DFT results

[r2SCAN+rVV10] one adsorbed Rh atom on an W(211) substrate (remark: this method missed its lab check on barriers; the program warned about an electronic state; the slab's magnetism may be an artefact): lowest hopping diffusion barrier = 0.540 eV, hopping diffusion barrier along the second easiest direction = 1.515 eV, surface exchange barrier = 2.036 eV
[RPBE] single Ru adatom on a single pseudomorphic layer of Pd on Mo(110) (remark: not checked against measurements; the added element's arrangement is assumed): lowest hopping diffusion barrier = 0.416 eV, surface exchange barrier = 1.017 eV
[RPBE] isolated Ru adatom on Rh(111) under 1.5% biaxial compressive strain (remark: not checked against measurements): lowest hopping diffusion barrier = 0.151 eV
[r2SCAN+rVV10] a single Ag adatom on Cu(100) (remark: this method missed its lab check on barriers): lowest hopping diffusion barrier = 0.438 eV
[RPBE] isolated Ru adatom on Ru(0001) with 0.25 ML of W substituted into the surface layer (remark: not checked against measurements; the added element's arrangement is assumed): lowest hopping diffusion barrier = 0.653 eV
[r2SCAN+rVV10] a single Mo adatom on Co(0001) under 3% of biaxial tension (remark: not checked against measurements; functionals disagree on its spin): lowest hopping diffusion barrier = 0.276 eV
[r2SCAN+rVV10] isolated Co adatom on Ta(110) under 1.5% biaxial compressive strain (remark: not checked against measurements; functionals disagree on its spin): lowest hopping diffusion barrier = 0.452 eV
[r2SCAN+rVV10] one adsorbed N atom on an Ir(111) substrate (remark: this method missed its lab check on barriers): lowest hopping diffusion barrier = 0.734 eV